Calculated properties

Task: estimate the r²SCAN result for LaRh2Zn3 (P6/mmm).
Answer: states at the Fermi level 0.49 per eV per atom

Q: What does r²SCAN give for RbNaPtH6 (P312)?
A: The distance to the next valence band is 0.00 eV.

Task: estimate the r2SCAN+rVV10 result for Sr8Sb5S (I-4).
Answer: elastic constant (C16) -5.7 GPa

Q: What does r²SCAN give for Ca2Ag5Zn5 (Pmmm)?
A: The bulk modulus is 76 GPa.

Task: estimate the r²SCAN result for Sr2Mg2Cu (C2/c).
Answer: permittivity at 633 nm (ε1) -11 and permittivity at 633 nm (ε2) 9.6

Q: What does r2SCAN+rVV10 give for TaPdTe5 (Cmcm)?
A: The electrons per atom (filled shells, Pd 4d) is 9.2, the band centre from the Fermi level (filled shells, Pd 4d) is -3.73 eV, the electrons per atom (filled shells, Ta 5d) is 4.0, the band centre from the Fermi level (filled shells, Ta 5d) is -2.85 eV, the electrons per atom (filled shells, Te 5s) is 1.9 and the band centre from the Fermi level (filled shells, Te 5s) is -11.43 eV.

Q: What does r²SCAN give for Sr3Zn2In (P4/mmm)?
A: The absorption of a small sphere in water (400 to 700 nm) is 34 μm²/μm³ and the absorption of a small sphere in water (700 to 1350 nm) is 7.3 μm²/μm³.

Task: estimate the r²SCAN result for Mn2Hf3S8 (C2/m).
Answer: elastic constant (C46) 1.4 GPa